Simulation summary

| Crystal | Case | Theory | Remark | Mean ICOHP of the intact back bonds to C before the modification (surface Si bonded to 1 H of the added atoms) [eV] | Mean ICOHP of the intact back bonds to C after the modification (surface Si bonded to 1 H of the added atoms) [eV] |
|---|---|---|---|---|---|
| 4H-SiC(000-1), with one H on each top C atom, after adsorbing 4.1 H per nm² | 0.98 nm² cell | r2SCAN+rVV10 | a rebuilt layer, which a real surface needn't reach; from a provisional projection; on the hexagonally stacked one of this polytype's two terraces | -7.27 | -7.03 |